First-principles data

At the r2SCAN+D3(BJ)-ATM level, SnHgS₂ (P-3m1) shows an E_f of -0.40 eV atom⁻¹. According to r2SCAN+SOC, Ti₂In₃(100) (P4/m) (10.1 Å film) has a calculated energy gap of 0.00 eV. At the SOGGA level, the V(P)× defect (next to 3 Pt) in La₂PtPdP₂ (P-6m2) (24-atom cell, from the pure elements) (remark: doubtful: it includes the strain energy of another functional's geometry) shows an E_form of 3.50 eV. At the DFT-PBEsol level, the Si(Ge) defect in LaIr₂GeP (Cmme) (1 in 6) shows a density of states within about 0.4 eV of the Fermi energy of 0.524 states/eV per atom. According to DFT (r2SCAN), La₄Pd₂Ag₅(100) (P2/m) (7.4 Å film) has a surface energy per unit area of 1.07 J/m2. According to DFT (LDA), HfZrNb₄Al₈ (P4/mmm) (remark: doubtful: it includes the strain energy of another functional's geometry) has a mixing enthalpy with respect to I4/mmm ZrNb₂Al₄ and I4/mmm HfNb₂Al₄ of -0.032 meV per atom. According to DFT (r2SCAN), a neutral Ca interstitial in Ca3Sn (P63/m) (24-atom cell) (remark: doubtful: the result may have an error that comes from the set-up or the analysis) has a max. displacement of host atoms of 2.573 Å. According to hybrid DFT (HSE06), ScVO₃(11-20) (R-3) (5.1 Å film) (remark: doubtful: it includes the strain energy of another functional's geometry) has a surface energy per unit area of 1.58 J/m2. At the DFT (r2SCAN) level, La₂RhGa(010) (P2₁/m) (5.9 Å film) shows an average nearest-neighbour interatomic distance of 2.687 Å, a slab thickness between the outermost nuclei of 4.229 Å and a smallest interatomic separation of 2.506 Å. According to DFT (r2SCAN), Rh₂O₃(100) (Pbcn) (3.6 Å film) has an IP of 4.65 eV. According to DFT-PBEsol, Ag₂PdO₂(110) (C2/m) (5.6 Å film) has an IP of 5.64 eV. According to DFT (r2SCAN), the In(Tl) defect in ScTlGeBr₆ (P312) (1 in 6) has an energy of substitution of 0.53 eV. At the DFT (r2SCAN) level, the Ga(Ca) defect in scheelite-type CaMoO₄ (I4₁/a) (1 in 4) (remark: doubtful: it includes the strain energy of another functional's geometry) shows an energy of substitution of 6.27 eV. At the PET-OMat-S (machine-learned potential) level, RuCo₄Ni₃ (Pmm2) shows an arithmetic mean of the Voigt and Reuss shear moduli of 99.61 GPa, a VRH Young's modulus of 250.3 GPa, a Poisson's ratio (Hill) of 0.256, a longitudinal wave speed cL in a polycrystal of 5.649 km/s, a vt (polycrystal) of 3.234 km/s and a Debye temperature from elastic constants of 478.4 K. According to PET-OMat-S (machine-learned potential), ordered Cd₀.₇₅Mg₀.₂₅S (Cm) has an average volume per atom of 25.4 Å3/atom. According to DFT (LDA), the V(Ag)× defect in a sheet of AgBrCl (36-atom cell) has a density of states within about 0.4 eV of the Fermi energy of 0.775 states/eV per atom.